With r2SCAN, we obtain for orthorhombic Mg₂₁O₂₀ in Pmmm, no. 47 a mean surface energy of the equilibrium shape of 0.25 J/m², a share of the equilibrium shape on its main form of face of 84 %, a flatness of the equilibrium shape of 10.24, an elongation of the equilibrium shape of 1 and a sphericity of the equilibrium shape of 0.43.

Calculations on tetragonal Hf₂Ge₂TeSe in P4mm, no. 99 with r2SCAN+rVV10 yield a mean surface energy of the equilibrium shape of 0.64 J/m², a share of the equilibrium shape on its main form of face of 67 %, a flatness of the equilibrium shape of 4.32, an elongation of the equilibrium shape of 1, a sphericity of the equilibrium shape of 0.66 and a formation energy of a 5 nm particle of -0.765 eV per atom.

With r2SCAN, we obtain for orthorhombic HfTl₂O₃ in Pnma, no. 62 (remark: with most of the surface rearranged) a mean surface energy of the equilibrium shape of 0.27 J/m², a share of the equilibrium shape on its main form of face of 75 %, a flatness of the equilibrium shape of 1.3, an elongation of the equilibrium shape of 1.94, a sphericity of the equilibrium shape of 0.79 and a formation energy of a 5 nm particle of -2.126 eV per atom.

With r2SCAN, we obtain for LaV3O9 in P63/m a mean surface energy of the equilibrium shape of 0.40 J/m², a flatness of the equilibrium shape of 1, an elongation of the equilibrium shape of 1.26 and a formation energy of a 5 nm particle of -2.698 eV per atom.